Computed values

L21-TiNi₂Al by rVV10 => electronic DOS in a window of about ±0.2 eV centered on the Fermi energy 0.888 states/eV per atom, average Fermi velocity 2.990 10⁵ m/s
monoclinic NbNi₃Al₄ in Pm, No. 6 by PBEsol => electronic DOS in a window of about ±0.2 eV centered on the Fermi energy 0.718 states/eV per atom, Voigt–Reuss–Hill shear modulus 54.18 GPa, VRH-averaged elastic modulus E 145.0 GPa, ν (Hill average) 0.338, isotropic aggregate VP 6.133 km/s, transverse wave speed cT in a polycrystalline solid 3.033 km/s
CrCuTe4 in P2/m by LDA => electronic DOS in a window of about ±0.2 eV centered on the Fermi energy 0.419 states/eV per atom, spin polarisation of the electronic states near the Fermi level -26.99 %, maximum atom-resolved spin moment 2.693 μB
trigonal BaInAlGe₂ in P3m1, No. 156 by HSE06 => electronic DOS in a window of about ±0.2 eV centered on the Fermi energy 0.051 states/eV per atom
TiNbGeC in P-3m1 by PBEsol => electronic DOS in a window of about ±0.2 eV centered on the Fermi energy 0.414 states/eV per atom, Voigt–Reuss–Hill shear modulus 108.2 GPa, VRH-averaged elastic modulus E 271.5 GPa, elastic tensor component C11 298.8 GPa, elastic tensor component C12 110.0 GPa, elastic tensor component C13 135.9 GPa
orthorhombic Ta₃W in Immm, No. 71 by WC => electronic DOS in a window of about ±0.2 eV centered on the Fermi energy 0.947 states/eV per atom, average Fermi velocity 4.977 10⁵ m/s
orthorhombic Ta₂MoSi₆ in C222, No. 21 by SCAN => electronic DOS in a window of about ±0.2 eV centered on the Fermi energy 0.290 states/eV per atom
tetragonal AgZn₃ in I4/mmm, No. 139 by r2SCAN => electronic DOS in a window of about ±0.2 eV centered on the Fermi energy 0.249 states/eV per atom, directionally averaged bare plasma frequency 8.489 eV, ab-plane unscreened plasma frequency 8.759 eV, free-carrier plasma energy in the c direction 7.921 eV, directionally averaged resistivity–mean free path product 9.368 10⁻¹⁶ Ω m², ab-plane ρ × λ 9.236 10⁻¹⁶ Ω m²